{"compound": "CsPbCO3H", "space_group": "P-6m2, hexagonal", "system": "pressurized to 3 GPa", "method": "DFT-LDA", "electron effective mass m* [m₀]": 0.09}
{"compound": "Al3PSeS2", "space_group": "Cm", "method": "rev-vdW-DF2", "electron effective mass m* [m₀]": 0.34}
{"compound": "Zr2N2Te", "space_group": "Immm", "method": "AM05", "remark": "doubtful: the gap is so narrow that the bands may be inverted", "electron effective mass m* [m₀]": 0.30}
{"compound": "CB4Cl6O", "space_group": "R3m, rhombohedral", "system": "pressurized to 1.5 GPa", "method": "HSE06+D3", "remark": "doubtful: the result may have an error that comes from the set-up or the analysis", "electron effective mass m* [m₀]": 1.87}
{"compound": "MgCu2SiSSe3", "space_group": "Cm, monoclinic", "system": "biaxially strained by +1.6% in the (001) plane, cell otherwise fixed", "method": "HSE06 hybrid DFT", "electron effective mass m* [m₀]": 0.19}
{"compound": "defect pyrochlore TlTaO3", "method": "r2SCAN meta-GGA", "electron effective mass m* [m₀]": 0.32}
{"compound": "Sr2HfZrF12", "space_group": "C222, orthorhombic", "system": "cell parameters taken from Ba2HfZrF12", "method": "GGA-PBEsol", "remark": "doubtful", "electron effective mass m* [m₀]": 8.49}
{"compound": "Nb2Re2S7Te", "space_group": "Pm", "system": "+1.5% uniaxial strain along [010]", "method": "HLE17", "remark": "doubtful: the gap is so narrow that the bands may be inverted", "electron effective mass m* [m₀]": 3.83}
{"compound": "LaCuOS", "space_group": "P4/nmm, tetragonal", "method": "DFT-LDA", "electron effective mass m* [m₀]": 0.63}
{"compound": "Sr4PBiS", "space_group": "I4mm", "system": "at 2 GPa", "method": "r2SCAN meta-GGA", "electron effective mass m* [m₀]": 0.15}
{"compound": "InAl6BN8", "space_group": "P3m1, trigonal", "method": "HSE06 hybrid DFT", "electron effective mass m* [m₀]": 0.62}
{"compound": "Rb2TeBr2Cl2I2", "space_group": "C2/m", "system": "-3% uniaxial strain along [010]", "method": "GGA-PBEsol", "remark": "doubtful", "electron effective mass m* [m₀]": 0.42}
{"compound": "ThZrTiO6", "space_group": "Cm, monoclinic", "system": "ε_[100] = -0.8%, uniaxial", "method": "r²SCAN+rVV10", "remark": "doubtful", "electron effective mass m* [m₀]": 3.70}
{"compound": "In2Ga3P4As", "space_group": "R3m, rhombohedral", "method": "GGA-PBEsol", "remark": "doubtful: the gap is so narrow that the bands may be inverted", "electron effective mass m* [m₀]": 0.06}
{"compound": "C9H5N", "space_group": "P-1, triclinic", "system": "biaxially strained by +1.5% in the (001) plane", "method": "rVV10", "electron effective mass m* [m₀]": 1.98}
{"compound": "Na3LuCl6", "space_group": "R-3, rhombohedral", "method": "GGA-PBEsol", "electron effective mass m* [m₀]": 0.41}